Simulation summary

Formula & System & Method & Remark & Mo 3d5/2 BE (vs. E$_F$, one-point calibration to experiment) [eV] & Mo 3d5/2 chemical shift referenced to the substrate's own Mo 3d5/2 line [eV] \\
\hline
adsorbate-free Mo(110) & surface Mo atom (bonded to 10 Mo, and to Cl of the adsorbate; level with the adsorbate-free surface's top heavy atom; one of 10 alike) beside reacted WCl6 (split into Cl2W (on Mo) and 4 × Cl (on Mo)), coverage 0.89 × 10¹⁴ cm⁻² & PBEsol ΔSCF on r2SCAN+rVV10 geometries & its lab check passed, but had no case like this; other products may be lower & 227.74 & -0.16 \\